Task: estimate the PET-OMat-S (machine-learned potential) result for orthorhombic GaCu6Sb (Pmm2, no. 25).
Answer: G_VRH 35.64 GPa, Hill-averaged Young's modulus 96.06 GPa, Poisson's ratio (Voigt–Reuss–Hill average) 0.347, polycrystalline P-wave velocity 4.191 km s⁻¹, polycrystalline shear wave velocity 2.026 km s⁻¹ and Debye characteristic temperature from elastic data 283.4 K

Q: What does EAM (force field) give for tetragonal AgTi (I41/amd, no. 141)?
A: The G_VRH is 30.41 GPa, the Hill-averaged Young's modulus is 83.73 GPa, the energy relative to the P4/mmm phase is 0.78 meV per atom, the Poisson's ratio (Voigt–Reuss–Hill average) is 0.377, the polycrystalline P-wave velocity is 4.587 km s⁻¹ and the polycrystalline shear wave velocity is 2.041 km s⁻¹.

Task: estimate the EAM (force field) result for tetragonal NiPt2Fe (I4/mmm, no. 139).
Answer: G_VRH 53.02 GPa, Hill-averaged Young's modulus 146.8 GPa, elastic constant C11 275.9 GPa, elastic constant C12 184.6 GPa, elastic constant C13 196.6 GPa and elastic constant C33 214.5 GPa

Q: What does SevenNet-0 (machine-learned potential) give for tetragonal Cd4BaGeSi2 (P4/mmm, no. 123)?
A: The G_VRH is 13.45 GPa, the Hill-averaged Young's modulus is 37.09 GPa, the elastic constant C11 is 72.39 GPa, the elastic constant C12 is 34.97 GPa, the elastic constant C13 is 44.45 GPa and the elastic constant C33 is 66.38 GPa.

Task: estimate the PET-OMat-S (machine-learned potential) result for trigonal NiIrRu4 (P3m1, no. 156).
Answer: G_VRH 143.5 GPa, Hill-averaged Young's modulus 368.0 GPa, elastic constant C11 499.3 GPa, elastic constant C12 177.8 GPa, elastic constant C13 166.6 GPa and elastic constant C33 512.0 GPa

Task: estimate the MACE-MPA-0 (machine-learned potential) result for NiGa2 (P4/mmm).
Answer: G_VRH 40.73 GPa, Hill-averaged Young's modulus 106.9 GPa, elastic constant C11 178.2 GPa, elastic constant C12 25.02 GPa, elastic constant C13 64.83 GPa and elastic constant C33 196.5 GPa

Task: estimate the MACE-MPA-0 (machine-learned potential) result for orthorhombic Ga2MgTe4 (Ama2, no. 40).
Answer: G_VRH 13.16 GPa, Hill-averaged Young's modulus 33.84 GPa, Poisson's ratio (Voigt–Reuss–Hill average) 0.286, polycrystalline P-wave velocity 3.035 km s⁻¹, polycrystalline shear wave velocity 1.662 km s⁻¹ and Debye characteristic temperature from elastic data 171.0 K

Q: What does N12 give for In3AlAs2Sb2 (Pmm2)?
A: The G_VRH is 26.53 GPa, the Hill-averaged Young's modulus is 67.61 GPa, the Poisson's ratio (Voigt–Reuss–Hill average) is 0.274, the HV (empirical estimate) is 4.006 GPa, the polycrystalline P-wave velocity is 3.996 km s⁻¹ and the polycrystalline shear wave velocity is 2.228 km s⁻¹.